Simulation summary

Within r2SCAN+U+rVV10, V2TiO4 [Fd-3m] is found to have a formation energy of -2.69 eV per atom.